Simulation summary

triclinic BaCuC2O6 [No. 2] was studied in r²SCAN+U, where its C–O nearest-neighbor distance equals 1.26 Å, its Cu–O nearest-neighbor distance equals 1.93 Å and its Ba–O nearest-neighbor distance equals 2.72 Å.